Calculated properties

amorphous oxide of In and Zn in the atomic ratio 2:1, O atom (of a hydroxyl; neighbours In at 2.13 Å (which has 5 O), Zn at 2.25 Å (4 O), In at 2.28 Å (6 O); H at 1.018 Å; 1.02 Å from the defect) at interstitial H (charge +1; as a hydroxyl; nearest metals In at 2.5 Å, In at 2.6 Å, Zn at 2.7 Å, In at 2.8 Å and Zn at 2.9 Å), 1 eV smearing, energy calibration from the experimental ZnO peak position by LAK with a full core hole on r2SCAN geometries (remark: not checked against measurements; a learned potential made the glass) -> cross section at the 1st of 2 maxima in the O K-edge NEXAFS spectrum 0.86 Mb, O K-edge XAS peak cross-section (peak 2 of 2) 1.30 Mb
periclase (magnesia), $\mathrm{V_{Mg}}$–$\mathrm{Sc_{Mg}}$ complex, charge 0, spin 1/2, about Cs symmetry, nucleus: O with 5 Mg at 2.00 to 2.06 Å, 3.06 Å from the atom with the most spin, mean of 2 alike by r2SCAN on HSE06 geometries (remark: HSE06, which gave the structure, may spread the hole too far) -> ¹⁷O nuclear quadrupole coupling e²Qq/h 0.94 MHz, Voronoi spin population of the atom 0.056 electrons
bare GaN(10$\bar{1}$0) surface, surface Ga atom (bonded to 3 N, and to P of the adsorbate; 0.1 Å below the adsorbate-free surface's top heavy atom) beside intact adsorbed PH3, 1.01 nm⁻² coverage by r2SCAN+rVV10 -> d$_{min}$(Ga–N) 1.84 Å, length of the longest gallium–nitrogen bond 1.94 Å, d(Ga–P_ads) 2.49 Å
the reaction cyclo[C(CHCH3)CH(O)CHCHCH]* → cyclo[C(CHCH2)CH(O)CHCHCH]* + H* on Rh(100) by optB88-vdW//rev-vdW-DF2 (remark: not checked against measurements) -> reaction energy for separately adsorbed reactants and products -0.28 eV
PF* decomposition into F* + P* on molybdenum/silicon-terminated tetragonal MoSi$_{2}$(110) by r2SCAN+rVV10//rev-vdW-DF2 (remark: not checked against measurements) -> reaction energy for separately adsorbed reactants and products -1.42 eV
zinc-blende gallium(III) arsenide [F$\bar{4}$3m, No. 216], $\mathrm{O_{As}}$–$\mathrm{B_{Ga}}$ complex, charge 0, spin 1/2, about C3v symmetry, nucleus: Ga with 4 As at 2.45 to 2.46 Å, 6.51 Å from the atom with the most spin, mean of 3 alike by PBEsol on HSE06 geometries (remark: this charge is never the stable one; the isotropic part lacks core polarization) -> gallium-69 contact hyperfine constant 25.5 MHz, Ga-69 dipolar hyperfine constant A$_{dip}$ (A∥ = A$_{iso}$ + 2A_dip) 0.55 MHz
chlorinated monoclinic HfO2(-111), with 2.3 terminal Cl and 6.9 bridging Cl per nm², recoil ejection of HfCl3 from the surface, kick along the outward normal to the group HfCl3 as a whole with ligands that it shared with its neighbours, which has 4 Hf-O and 5 Cl-Hf bonds to the surface and whose Hf lies 2.16 Å below the highest atom, 1.31 nm² cell at 0 K by RPBE on r2SCAN geometries (remark: not checked against measurements) -> energy to remove a neutral HfCl$_{3}$ fragment to infinity without any relaxation 11.65 eV
the gas-phase protolysis Pt(CH3)2(CO)2 + CH3OH → Pt(CH3O)(CH3)(CO)2 + CH4 by transition-state theory with Eckart tunneling on PBE0-D3(BJ)//ωB97X-D3(BJ) (remark: the same calculation in ωB97M-V missed its lab check on rates) -> log10 of the bimolecular rate constant in cm³/(molecule·s) at 100 °C (high-pressure limit) -36.2, log10 of the bimolecular rate constant in cm³/(molecule·s) at 200 °C (high-pressure limit) -31.7, log10 of the bimolecular rate constant in cm³/(molecule·s) at 300 °C (high-pressure limit) -28.8, log10 of the bimolecular rate constant in cm³/(molecule·s) at 400 °C (high-pressure limit) -26.6
MoI$_{2}$ + H → MoI + HI reaction with all species adsorbed on Mo(111) by rev-vdW-DF2 (remark: this method missed its lab check) -> activation energy relative to the separately adsorbed reactants 2.49 eV
2H-aluminum nitride, $\mathrm{Ge_{Al}}$–$\mathrm{Be_{Al}}$ complex, charge -1, spin 1/2, about Cs symmetry, nucleus: N with 3 Al at 1.86 to 1.89 Å and 1 Ge at 2.00 Å, 2.0 Å from the atom with the most spin, mean of 2 alike by HSE06 hybrid DFT (remark: this charge is never the stable one) -> local p-channel spin population (PAW-sphere projection) 0.081 electrons
wurtzite-structure ZnO with 25% of its cation sites occupied by Ca, (0001) film, +3% epitaxial strain, one Zn$_{36}$Ca$_{12}$O$_{48}$ SQS supercell by DFT (PBEsol) (remark: not checked against measurements) -> √(C$_{33}$^D/ρ) 5.61 km s⁻¹
InAlP$_{2}$ [P$\bar{4}$m2, No. 115], point defect $\mathrm{Ti_{In}}$ by HSE06 hybrid DFT (remark: this method missed its lab check on levels) -> ZPL of the conduction-band-to-defect transition (initial charge state +1) 1.64 eV, E$_{rel}$ (e⁻ capture at q = +1) 0.22 eV, mean phonon energy E$_{ph}$ for capture of an electron by the +1 charge state 42 meV, lower limit of the Huang-Rhys parameter for electron capture at q = +1 5.3, classical barrier for electron capture by multiphonon emission at a center of charge +1 2.29 eV, PL band maximum ħω_max for radiative capture of a CBM electron in charge state +1 1.42 eV
monoclinic HfO$_{2}$(001) slab supported on non-crystalline SiO$_{2}$, O atom (bonded to 2 Si at 1.62 to 1.64 Å with an angle of 146°; 1.8 Å from the defect's centre; 2.6 Å into the amorphous SiO2 from the interface) at interstitial H (charge +1; 1.7 Å into the amorphous SiO2 from the interface) in a stack by PBEsol ΔSCF on HSE06 geometries (remark: atoms' shifts narrowly missed their lab check; one small model of the interface) -> O 1s binding energy shift with respect to the same atom without the defect 0.81 eV, initial-state contribution to the O 1s core-level shift relative to the same atom without the defect 0.98 eV, ΔE$_{B}$^final(O 1s), screening term only, vs. the same atom without the defect -0.17 eV
Gd replacing Al at the 180° (10$\bar{1}$0) DW in wurtzite-phase AlN, IDB*-type inversion domain wall (zigzag), defect in the 0 charge state, areal defect density 1/185 Å⁻² by LDA on r2SCAN+rVV10 geometries (remark: not checked against measurements) -> domain-wall binding energy of the defect (positive = bound) 0.055 eV, absolute difference in defect energy between the two domains 0.000 eV
OH2 on S's site in free-standing monolayer 2H-MoS2 by HSE06 hybrid DFT (remark: the same atoms are lower as another defect; a lower bound, as the guest's own compounds aren't counted; not checked against measurements) -> formation energy for q = 0, Mo-rich, with μ_O set by O$_{2}$ gas and μ_H by H$_{2}$ gas -0.77 eV, formation energy for q = 0, S-rich, with μ_O set by O$_{2}$ gas and μ_H by H$_{2}$ gas 0.69 eV
initially bare Ag(111), after adsorbing 1.2 H per nm², removal of one surface atom as AgH(g), 0.86 nm² cell by r2SCAN+rVV10 (remark: not checked against measurements; an upper bound) -> ΔE$_{rem}$ (minimum over sites found, any ligands supplied by the surface) 3.65 eV
SiO2 [P42/mnm], (100) surface, rutile-type structure, 16.7 Å slab, relaxed in the 1×1 cell, cut between atomic planes 0.47 Å apart, with O outermost on both sides, for the O atom 1.65 Å below the outermost atom by r2SCAN meta-GGA -> outward displacement from the ideal bulk position 0.06 Å, magnitude of the lateral shift from the unrelaxed bulk position 0.12 Å, Bader effective charge Q -1.63 e, shortest O-Si interatomic distance 1.763 Å
bare tetragonal SrTiO3(001), TiO2-ended, recoil ejection of Sr from the surface, 21.69 eV Sr recoil perpendicular to and away from the surface, site 1.85 Å below the outermost atom, 12 Sr–O surface bonds, cell area 1.21 nm², 0 K, one run by r2SCAN molecular dynamics -> normal component of the Sr kinetic energy after 139.5 fs 2.74 eV, normal component of the Sr kinetic energy after 160.5 fs 2.19 eV, normal component of the Sr kinetic energy after 184.5 fs 1.86 eV
HZO [Pc, No. 7], $\mathrm{F_{O}}$–$\mathrm{Al_{Hf}}$ complex, polar orthorhombic phase, Hf and Zr in alternate (001) planes, charge -1, spin 1/2, on the O site with 2 Hf and 1 Zr at a mean 2.11 Å, about C1 symmetry, nucleus: Zr with 7 O at 2.07 to 2.26 Å, 3.52 Å from the atom with the most spin by PBEsol on HSE06 geometries (remark: hardly checked against measurements for such a metal; much of the isotropic part may be the PAW potential's error; the isotropic part is numerically unsure by about 3 MHz; the orbital term is left out, and may be large; the isotropic part lacks core polarization) -> isotropic hyperfine parameter a for zirconium-91 -15.4 MHz
gas-phase abstraction reaction of RhH(CO)$_{4}$ with CF$_{3}$ to give Rh(CO)$_{4}$ and CHF$_{3}$ by ωB97X-D3(BJ) -> r(Rh–H) of the reacting bond in the first reactant 1.58 Å, first-reactant Mayer bond order for the Rh–H bond that undergoes reaction 0.78, first reactant's Hirshfeld charge on rhodium 0.16 e
amorphous InGaZnO$_{4}$ cooled from the melt at 3 K/ps, In atom (with a share of the trapped electrons; neighbours O at 2.27, 2.31 and 2.37 Å; nearest metal Zn at 3.00 Å; 2.82 Å from the defect) at interstitial H (charge -1; as a hydroxyl; nearest metals Ga at 2.3 Å, Zn at 2.4 Å, Zn at 2.5 Å, Zn at 2.6 Å and In at 2.6 Å) by HSE06 on r2SCAN geometries (remark: such values missed their lab check, which had only other elements; a learned potential made the glass; it may ionize in a larger cell; metals trap two of the electrons, and in HSE06 such forms are almost never as stable as charge +1) -> ¹¹⁵In quadrupolar coupling constant C_Q 187 MHz, quadrupolar asymmetry parameter η$_{Q}$ 0.57
reaction Co(EtCp)2(g) + 5 CH3CH2OH(g) → Co(s) + 5 CH3CHO(g) + 7 C2H4(g) by ωB97M-V with measured sublimation enthalpies (remark: this method missed its lab check) -> ΔH(298 K) of reaction 5.23 eV
4H-silicon carbide, point defect $\mathrm{W_{C}}$, 4H polytype, hexagonal C site, charge state +2, W relaxed off-center, resembling a vacancy-interstitial pair, free-carrier scattering neglected, defect concentration 1×10²⁰ cm⁻³, RTA at 300 K by PBEsol (partly with r2SCAN force constants) + T-matrix and Boltzmann transport (remark: the same calculation in r2SCAN missed its lab check on dopants that give free carriers; the defect's scattering is probably a little low; from a small supercell, whose images affect the defect strongly) -> 50% accumulation frequency of the lattice thermal conductivity 2.6 THz, MFP at the 50% point of the phonon thermal conductivity accumulation function 130 nm
amorphous 10:1:1 indium-gallium-zinc oxide, In atom (bonded to 5 O; 3.34 Å from the defect) at an O vacancy with one H 3.1 Å away (charge -1; as H on metal; the missing O was bonded to 4 In; the metals nearest to the vacant site are In at 1.7 Å, In at 1.9 Å, In at 2.2 Å, In at 3.1 Å and In at 3.7 Å) by LAK on r2SCAN geometries (remark: such values missed their lab check, which had only other elements; a learned potential made the glass; it may ionize in a larger cell; metals trap two of the electrons, and in HSE06 such forms are almost never as stable as charge +1) -> ¹¹⁵In quadrupolar coupling constant C_Q -210 MHz
grain-boundary diffusion of Au along the Σ11 (113)[1$\bar{1}$0] symmetric tilt boundary of fcc Cu by RPBE (remark: the same calculation in r2SCAN missed its lab check) -> activation energy Q for diffusion parallel to [1$\bar{1}$0], incl. any defect formation 1.14 eV, activation energy Q for diffusion parallel to [33$\bar{2}$], incl. any defect formation 1.57 eV, activation energy difference relative to bulk diffusion, along the easiest direction -0.43 eV, difference between grain-boundary and bulk activation energies plus segregation energy (lowest-barrier direction) -0.63 eV
interstitial B at the Σ9 (221)[1-10] symmetric tilt grain boundary in fluorite CoSi2, 0.79 solute atoms per nm² by DFT (PBEsol) (remark: not checked against measurements; the solute's site lies off the boundary plane) -> segregation energy at the most favorable site relative to the corresponding bulk CoSi$_{2}$ site, negative if segregating -0.01 eV
amorphous 3:1:2 indium-gallium-zinc oxide, O atom (bonded to 3 In and 1 Ga; 3.22 Å from the defect) at an O vacancy holding two H (charge +2; as one H on metal and a hydroxyl; the missing O was bonded to 1 In and 2 Zn; nearest metals Zn at 1.9 Å, Zn at 2.0 Å, In at 2.1 Å, In at 3.3 Å and Ga at 3.4 Å) by r2SCAN meta-GGA (remark: such values missed their lab check; a learned potential made the glass; the sign means little, as η is near 1) -> ¹⁷O quadrupolar coupling constant C_Q 2.56 MHz, quadrupolar asymmetry parameter η$_{Q}$ 0.94
zinc-blende SiGe [F$\bar{4}$3m, No. 216], $\mathrm{V_{Si}}$–$\mathrm{P_{Ge}}$ complex, ordered compound, not a random alloy, M$_{tot}$(q = +1) = 0 μB, M$_{tot}$(q = 0) = 1 μB by HSE06 hybrid DFT -> (+/0) defect level above the top of the valence band 0.11 eV, (+/0) defect level below the bottom of the conduction band 0.98 eV
amorphous 2:1:3 indium-gallium-zinc oxide, Zn atom (bonded to 4 O; 3.39 Å from the defect) at interstitial H (charge -1; as H on metal; nearest metals In at 1.8 Å, Zn at 2.4 Å, Zn at 2.5 Å, In at 2.8 Å and Zn at 3.0 Å) by r2SCAN meta-GGA (remark: such values missed their lab check; a learned potential made the glass; usually not the lowest form at this charge) -> zinc-67 quadrupolar coupling C_Q -28.4 MHz, quadrupolar asymmetry parameter η$_{Q}$ 0.46
amorphous 5:1:6 indium-gallium-zinc oxide, Zn atom (bonded to 4 O; 3.75 Å from the defect) at an O vacancy with one H 2.7 Å away (charge -1; as H on metal; the missing O was bonded to 1 In, 1 Ga and 1 Zn; the metals nearest to the vacant site are Ga at 1.6 Å, Zn at 1.7 Å, In at 2.3 Å, Zn at 3.2 Å and Zn at 3.7 Å) by r2SCAN meta-GGA (remark: not checked against measurements; a learned potential made the glass; it may ionize in a larger cell; metals trap two of the electrons, and in HSE06 such forms are almost never as stable as charge +1; without the cell's charged background, about 0.2 eV higher per unit of positive charge; with the core hole its sign may differ) -> Zn 1s binding energy shift without final-state effects, relative to the Zn average in the defect-free film 0.00 eV, initial-state zinc 1s core-electron binding energy minus that of the same atom without the defect -0.13 eV
gaseous Si(SiH3), name: (silyl)silicon by binary-encounter-Bethe (BEB) theory on G0W0 levels//ωB97X-D3(BJ) (remark: not checked against measurements) -> total electron-impact ionization cross section Q$_{ion}$(50 eV) 9.44 Å², total electron-impact ionization cross section Q$_{ion}$(70 eV) 9.11 Å², total electron-impact ionization cross section Q$_{ion}$(100 eV) 8.19 Å², total electron-impact ionization cross section Q$_{ion}$(200 eV) 5.80 Å², total electron-impact ionization cross section Q$_{ion}$(500 eV) 3.12 Å², total electron-impact ionization cross section Q$_{ion}$(1000 eV) 1.83 Å²
gaseous RhCp(C2H4)2, name: (cyclopentadienyl)bis(ethylene)rhodium by G0W0@ωB97X-D3(BJ)//ωB97X-D3(BJ) (remark: not checked against measurements) -> BE of occupied level 1 (levels counted from the highest, degeneracies grouped) 7.3 eV, BE of occupied level 2 (levels counted from the highest, degeneracies grouped) 8.0 eV, BE of occupied level 3 (levels counted from the highest, degeneracies grouped) 8.4 eV, BE of occupied level 4 (levels counted from the highest, degeneracies grouped) 9.0 eV, BE of occupied level 5 (levels counted from the highest, degeneracies grouped) 9.0 eV, BE of occupied level 6 (levels counted from the highest, degeneracies grouped) 10.1 eV